Simulation summary

AgMgPdZr [F-43m] | DFT-r2SCAN | lowest optical phonon at the zone centre (negative if imaginary): 78.63 cm⁻¹